First-principles data

Q: What does harmonic transition-state theory on optB88-vdW//rev-vdW-DF2 give for MoO₂(NH₂)Cl* → MoO₂(NH)Cl* + H* on the Mo/N-terminated β-Mo₂N(001) surface (remark: the same calculation in rev-vdW-DF2 missed its lab check on barriers)?
A: The decadic logarithm of the forward rate coefficient in s⁻¹ at 200 °C is -1.7, the decadic logarithm of the forward rate coefficient in s⁻¹ at 300 °C is 0.9 and the decadic logarithm of the forward rate coefficient in s⁻¹ at 400 °C is 2.8.

Q: What does harmonic transition-state theory on r2SCAN+rVV10//rev-vdW-DF2 give for *CFO → *CF + *O over W(110) (remark: the same calculation in rev-vdW-DF2 missed its lab check on barriers)?
A: The decadic logarithm of the forward rate coefficient in s⁻¹ at 200 °C is 10.7, the decadic logarithm of the forward rate coefficient in s⁻¹ at 300 °C is 11.2, the decadic logarithm of the forward rate coefficient in s⁻¹ at 400 °C is 11.5 and the log10(k_rev/s⁻¹) at 300 °C, per site at unit coverages is -5.7.

Q: What does harmonic transition-state theory on rev-vdW-DF2 give for the reaction IrCl* → Ir* + Cl* on Si-terminated IrSi(011) (axes b < a < c) (remark: this method missed its lab check on barriers)?
A: The decadic logarithm of the forward rate coefficient in s⁻¹ at 200 °C is 8.8, the decadic logarithm of the forward rate coefficient in s⁻¹ at 300 °C is 9.4, the decadic logarithm of the forward rate coefficient in s⁻¹ at 400 °C is 9.8 and the log10(k_rev/s⁻¹) at 300 °C, per site at unit coverages is 10.2.

Q: What does harmonic transition-state theory on r2SCAN+rVV10//rev-vdW-DF2 give for the reaction CHCHC* → CHC* + CH* on Si-terminated TiSi(210) (axes b < c < a) (remark: the same calculation in rev-vdW-DF2 missed its lab check on barriers)?
A: The decadic logarithm of the forward rate coefficient in s⁻¹ at 200 °C is -1.3, the decadic logarithm of the forward rate coefficient in s⁻¹ at 300 °C is 1.3, the decadic logarithm of the forward rate coefficient in s⁻¹ at 400 °C is 3.1 and the log10(k_rev/s⁻¹) at 300 °C, per site at unit coverages is 5.3.